First-principles data

We ran r2SCAN with HSE06 band edges on C_Mg in MgAl2O4 spinel (Fd-3m) (with the pure elements as reservoirs) (remark: not checked against measurements) and found that its formation energy (E_F = E_g/2) is 7.90 eV and its preferred defect charge q with the electron chemical potential at mid-gap is 2 e. We ran HSE06 hybrid DFT on Ga on Sn's site in alpha-SnO (P4/nmm) (with the pure elements as reservoirs) (remark: an unsure finite-size correction; not checked against measurements) and found that its formation energy (E_F = E_g/2) is 0.28 eV, its preferred defect charge q with the electron chemical potential at mid-gap is -1 e and its ΔE_f(q = -1) with the Fermi energy at the VBM is 0.45 eV. We ran r2SCAN with HSE06 band edges on Rh_Si in 3C-SiC (with the pure elements as reservoirs) (remark: not checked against measurements) and found that its formation energy (E_F = E_g/2) is 3.69 eV and its preferred defect charge q with the electron chemical potential at mid-gap is 1 e. When Hf_Si in α-quartz SiO2 (with the pure elements as reservoirs) is calculated with rev-vdW-DF2 with HSE06 band edges (remark: not converged with the cell's size; not checked against measurements), the formation energy (E_F = E_g/2) is -0.86 eV and the preferred defect charge q with the electron chemical potential at mid-gap is 0.00 e. We ran HSE06 hybrid DFT on Hf_Ga in wurtzite GaN (P63mc) (with the pure elements as reservoirs) (remark: a hybrid suits this metal reservoir poorly; not checked against measurements) and found that its formation energy (E_F = E_g/2) is -2.04 eV, its preferred defect charge q with the electron chemical potential at mid-gap is 1 e and its ΔE_f(q = +1) with the Fermi energy at the VBM is -3.64 eV. When Ca_Si in beta-Si3N4 (with the pure elements as reservoirs) is calculated with rev-vdW-DF2 with HSE06 band edges (remark: not converged with the cell's size; not checked against measurements), the formation energy (E_F = E_g/2) is 3.28 eV and the preferred defect charge q with the electron chemical potential at mid-gap is -2 e. We ran rev-vdW-DF2 with HSE06 band edges on Zn on Mo's site in 3R-MoS2 (R3m) (with the pure elements as reservoirs) (remark: not checked against measurements) and found that its formation energy (E_F = E_g/2) is 5.01 eV and its preferred defect charge q with the electron chemical potential at mid-gap is -1 e. When As on Sc's site in ScAl7N8 (Cm) (an ordered alloy, with the pure elements as reservoirs) is calculated with HSE06 hybrid DFT (remark: a hybrid suits this metal reservoir poorly; not checked against measurements), the formation energy (E_F = E_g/2) is 4.65 eV, the preferred defect charge q with the electron chemical potential at mid-gap is 2 e, the ΔE_f(q = +2) with the Fermi energy at the VBM is -0.73 eV, the ΔE_f(q = 0) with the Fermi energy at the VBM is 6.33 eV and the ΔE_f(q = -2) with the Fermi energy at the VBM is 15.87 eV. When Ge on Ti's site in rhombohedral BaTiO3 (R3m) (with the pure elements as reservoirs) is calculated with r2SCAN with HSE06 band edges (remark: not checked against measurements), the formation energy (E_F = E_g/2) is 5.36 eV and the preferred defect charge q with the electron chemical potential at mid-gap is 0.00 e. We ran r2SCAN with HSE06 band edges on Ag_i in ferroelectric orthorhombic HfO2 (with the pure elements as reservoirs) (remark: a lower state may be missing; not checked against measurements) and found that its formation energy (E_F = E_g/2) is 6.18 eV and its preferred defect charge q with the electron chemical potential at mid-gap is 1 e. When Ta_Ge in rhombohedral GeTe (with the pure elements as reservoirs) is calculated with HSE06 hybrid DFT (remark: a hybrid suits this metal reservoir poorly; not checked against measurements), the formation energy (E_F = E_g/2) is 0.95 eV, the preferred defect charge q with the electron chemical potential at mid-gap is 0.00 e, the ΔE_f(q = +3) with the Fermi energy at the VBM is 0.40 eV, the ΔE_f(q = +1) with the Fermi energy at the VBM is 0.66 eV and the ΔE_f(q = 0) with the Fermi energy at the VBM is 0.95 eV. We ran r2SCAN+rVV10 with HSE06 band edges on Cl on S's site in 2H-WS2 (P63/mmc) (with the pure elements as reservoirs) (remark: not checked against measurements) and found that its formation energy (E_F = E_g/2) is 1.17 eV and its preferred defect charge q with the electron chemical potential at mid-gap is 1 e. When W_Al in alpha-AlF3 (with the pure elements as reservoirs) is calculated with r2SCAN with HSE06 band edges (remark: not checked against measurements), the formation energy (E_F = E_g/2) is 6.89 eV and the preferred defect charge q with the electron chemical potential at mid-gap is 1 e. When Ag_Sn in ordered inverse spinel Zn2SnO4 (P4122) (with the pure elements as reservoirs) is calculated with r2SCAN with HSE06 band edges (remark: not checked against measurements), the formation energy (E_F = E_g/2) is 6.38 eV and the preferred defect charge q with the electron chemical potential at mid-gap is 0.00 e. We ran rev-vdW-DF2 with HSE06 band edges on Mg_i in zinc blende CdS (F-43m) (with the pure elements as reservoirs) (remark: a lower state may be missing; not checked against measurements) and found that its formation energy (E_F = E_g/2) is -1.34 eV and its preferred defect charge q with the electron chemical potential at mid-gap is 2 e. We ran HSE06 hybrid DFT on Cl_i in As2 Se3 (C2/m) (with the pure elements as reservoirs) (remark: a lower state may be missing; not converged with the cell's size; not checked against measurements) and found that its formation energy (E_F = E_g/2) is 1.22 eV, its preferred defect charge q with the electron chemical potential at mid-gap is 1 e, its ΔE_f(q = +1) with the Fermi energy at the VBM is 0.71 eV and its ΔE_f(q = -1) with the Fermi energy at the VBM is 1.95 eV.